Task: estimate the DFT (PBEsol) result for the (001) surface plane of monoclinic Cr2HfN5Zr2 (space group C2/m) (9.8 Å film) (remark: doubtful: the result may have an error that comes from the set-up or the analysis).
Answer: largest spin moment on one atom 2.229 μB